DFT results

ordered AlAs$_{0.5}$P$_{0.5}$ [P$\bar{4}$m2, no. 115], germanium atom occupying an aluminum lattice site, 1-in-16 replacement | MACE-MPA-0 (machine-learned potential) | energy of substitution: 1.3 eV
AlGaO$_{3}$ [R3c, no. 161], lead atom occupying a gallium lattice site, 1-in-8 replacement | WC (remark: doubtful: it includes the strain energy of another functional's geometry) | energy of substitution: 4.4 eV
AlY$_{3}$N$_{4}$ [R$\bar{3}$m, no. 166], oxygen atom occupying a nitrogen lattice site (next to 6 Y), 1-in-16 replacement | MACE-MPA-0+D3(BJ) (machine-learned potential) | energy of substitution: -3.5 eV
Ga$_{2}$InPAs$_{2}$ [P3m1, no. 156], silicon atom occupying a gallium lattice site (next to 1 As and 3 P), 1-in-8 replacement | PET-OMat-S (machine-learned potential) | energy of substitution: 1.1 eV
titanium (Ti) [Fm$\bar{3}$m, no. 225], substitutional indium impurity, 1-in-27 replacement | DFT (PBE) | energy of substitution: -0.8 eV
Al$_{6}$TaTi [Cmmm, no. 65], magnesium atom occupying a titanium lattice site, 1-in-4 replacement | PET-MAD-S 1.6 (machine-learned potential) | energy of substitution: 2.4 eV
Al$_{2}$In$_{5}$P$_{7}$ [Cm, no. 8], silicon atom occupying an aluminum lattice site (site 1 of 2), 1-in-6 replacement | r²SCAN+D4 (remark: doubtful: it includes the strain energy of another functional's geometry) | energy of substitution: 2.2 eV
Zr$_{3}$Ge$_{3}$N$_{8}$ [C2, no. 5], gallium atom occupying a germanium lattice site (site 2 of 2), 1-in-6 replacement | TPSS (remark: doubtful: it includes the strain energy of another functional's geometry) | energy of substitution: 0.5 eV
layered hexagonal aluminum nitride, oxygen atom occupying a nitrogen lattice site, 1-in-24 replacement | SevenNet-0+D3(BJ) (machine-learned potential) | energy of substitution: -2.4 eV
post-perovskite calcium iridate, nitrogen atom occupying an oxygen lattice site (5-fold site), 1-in-18 replacement | r2SCAN meta-GGA | energy of substitution: 3.0 eV
ordered Hf$_{0.25}$Zr$_{0.5}$Ti$_{0.25}$O$_{2}$ [P2, no. 3], sulfur atom occupying an oxygen lattice site (site 2 of 4), 1-in-32 replacement | DFT (PBEsol) | energy of substitution: 4.3 eV
Mg3Au [P63/mmc], Cu substituting for Mg (11-fold site), under -0.8% of biaxial strain in the (0001) plane, 1 in 24 | PW91 (remark: doubtful: it includes the strain energy of another functional's geometry) | energy of substitution: 0.2 eV
ordered CdS$_{0.4}$Se$_{0.2}$Te$_{0.4}$ [Cm, no. 8], chlorine atom occupying a sulfur lattice site (site 2 of 2), 1-in-6 replacement | DFT (PBEsol) | energy of substitution: 0.3 eV
Cd6SSe5 [R3], Au substituting for Cd (site 3 of 4), 1 in 12 | r2SCAN meta-GGA | energy of substitution: 2.5 eV
Zr$_{3}$Mg$_{2}$O$_{8}$ [P6$_{3}$mc, no. 186], bismuth atom occupying a zirconium lattice site, 1-in-6 replacement | DFT (PBE) | energy of substitution: 7.8 eV
Ni12Al2BiSb [Fmm2], Zn substituting for Al, 1 in 4 | rev-vdW-DF2 (remark: doubtful: it includes the strain energy of another functional's geometry) | energy of substitution: 1.1 eV
Re$_{2}$Nb$_{3}$Sc [Cm, no. 8], titanium atom occupying a scandium lattice site, 1-in-6 replacement | PET-OMat-S (machine-learned potential) | energy of substitution: 0.3 eV
ordered Ta$_{0.5}$Nb$_{0.5}$N [P$\bar{6}$m2, no. 187], tungsten atom occupying a tantalum lattice site, 1-in-8 replacement | SevenNet-0 (machine-learned potential) | energy of substitution: 2.1 eV
cubic silver(I) oxide, nitrogen atom occupying an oxygen lattice site, 1-in-8 replacement | DFT (PBE) (remark: doubtful) | energy of substitution: 3.0 eV
indium(I) iodide (InI) [Cmcm, no. 63], sulfur atom occupying an iodine lattice site, 1-in-12 replacement | rev-vdW-DF2 | energy of substitution: 1.2 eV
NbTaCN [Pmm2, no. 25], lead atom occupying a niobium lattice site, 1-in-8 replacement | PET-OMAD-S (machine-learned potential) | energy of substitution: 5.6 eV
Co$_{2}$IrTa [P4/mmm, no. 123], palladium atom occupying an iridium lattice site, 1-in-8 replacement | DFT (PBE) | energy of substitution: 0.5 eV
ordered In$_{0.5}$Ga$_{0.5}$S$_{0.25}$Se$_{0.75}$ [P3m1, no. 156], germanium atom occupying a gallium lattice site (site 2 of 2), 1-in-8 replacement | r²SCAN+rVV10 | energy of substitution: 1.7 eV
ferroelectric sodium nitrite, phosphorus atom occupying an oxygen lattice site, 1-in-16 replacement | DFT-LDA (remark: doubtful: it includes the strain energy of another functional's geometry) | energy of substitution: 4.1 eV
ordered Sn$_{0.4}$Si$_{0.6}$ [C2/m, no. 12], aluminum atom occupying a tin lattice site (next to 1 Si and 3 Sn), 1-in-12 replacement | r2SCAN meta-GGA | energy of substitution: -0.5 eV
MoSeTe [P$\bar{6}$m2, no. 187], bismuth atom occupying a molybdenum lattice site (next to 6 Se), 1-in-8 replacement | rev-vdW-DF2 | energy of substitution: 3.8 eV
ordered Mg$_{0.5}$Zn$_{0.5}$O [P3m1, no. 156], bromine atom occupying an oxygen lattice site (site 6 of 6), 1-in-18 replacement | r2SCAN meta-GGA (remark: doubtful: it includes the strain energy of another functional's geometry) | energy of substitution: 3.8 eV
silver (Ag), substitutional gold impurity, 1-in-27 replacement | DFT (PBE) (remark: doubtful: it includes the strain energy of another functional's geometry) | energy of substitution: -0.1 eV
PtTi$_{7}$Si$_{8}$ [Pm, no. 6], gallium atom occupying a silicon lattice site (site 1 of 8), 1-in-16 replacement | DFT (PBE) | energy of substitution: 0.3 eV
ordered Si$_{2.5}$Ge$_{1.5}$C [Cm, no. 8], antimony atom occupying a silicon lattice site (site 3 of 5), 1-in-15 replacement | DFT (PBE) | energy of substitution: 1.4 eV
211 MAX phase vanadium aluminum carbide, lead atom occupying an aluminum lattice site, 1-in-8 replacement | DFT (PBE) | energy of substitution: 1.7 eV
CuAu$_{2}$ [P$\bar{3}$m1, no. 164], nickel atom occupying a copper lattice site, 1-in-9 replacement | DFT (PBE) | energy of substitution: 0.4 eV